compound & symmetry & case & theory & mean outward relaxation of the nearest neighbours around the defect [Å] & max. displacement of host atoms [Å] \\
\hline
MgCaSb2 & Pmmn & neutral Sb_Mg center, cell size N_atoms = 32 & PBEsol & 0.108 & 0.219 \\
AlPd9Mn2 & P4/mmm & neutral V_Pd center (site 1 of 4), cell size N_atoms = 48 & PBEsol & -0.056 & 0.095 \\
Al2Ni3Co & P4mm & neutral Al_Ni center (site 1 of 3), cell size N_atoms = 24 & PBEsol & 0.055 & 0.138 \\
Au3In & Pm-3m & neutral In-on-Au antisite, 32-atom cell & r2SCAN & 0.015 & 0.125 \\
Sn2PtTi6 & P-62m & neutral V_Sn center, cell size N_atoms = 27 & r2SCAN & -0.114 & 0.196 \\
ScNa2SbTe4 & P2/m & neutral Te_Sb center, cell size N_atoms = 32 & r2SCAN & 0.024 & 0.065 \\
Co3Ni & P63/mmc & neutral Ni vacancy, 24-atom cell & r2SCAN & -0.029 & 0.039 \\
SnPd2Ca & P63/mmc & neutral V_Pd center, cell size N_atoms = 32 & r2SCAN & -0.001 & 0.210 \\
IrSrGe3 & I4mm & neutral V_Sr center, cell size N_atoms = 25 & r2SCAN & -0.069 & 0.161 \\
Fe6BGe2 & P-62m & neutral V_Fe center (13-fold site), cell size N_atoms = 27 & PBEsol & -0.030 & 0.116 \\
SiGeO4 & Cmmm & neutral V_O center (next to 2 Ge and 1 Si), cell size N_atoms = 24 & r2SCAN & -0.074 & 0.168 \\
Zr5Ge2Sb & Fmmm & neutral Zr-on-Ge antisite, 32-atom cell & r2SCAN & 0.068 & 0.155 \\